Simulation summary

- the gas-phase dissociative ionization e⁻ + TePhCl → TeCl⁺ + Ph + 2 e⁻: B2GP-PLYP-D3(BJ)//ωB97X-D3(BJ) (remark: not checked against measurements) thermochemical onset at 0 K 11.59 eV